DFT results

With r²SCAN, we obtain for monoclinic Y$_4$Ni$_3$Pd in Pm, no. 6 a formation energy of -0.5 eV/atom. With r2SCAN+U, we obtain for monoclinic CsRb$_2$PuI$_8$ in P2/m, no. 10 a formation energy of -1.4 eV/atom.